Computed values

MgAl2O4 spinel, zinc-on-aluminum substitution, 1 in every 16 substituted / MACE-MPA-0 (machine-learned potential) / substitution energy: 4.79 eV
InAl2 (P-3m1, no. 164), germanium-on-aluminum substitution, 1 in every 18 substituted / r2SCAN meta-GGA (remark: doubtful: the k-mesh, or the interpolation on it, may be too coarse) / substitution energy: 0.29 eV
TiW2NbSe8 (P-6m2, no. 187), tantalum-on-tungsten substitution, 1 in every 8 substituted / rVV10 / substitution energy: -0.80 eV
chalcopyrite ZnGeAs2 (I-42d), Ga substituting for Ge, 1 in 10 / HSE06 hybrid DFT (remark: doubtful: it includes the strain energy of another functional's geometry) / substitution energy: 0.10 eV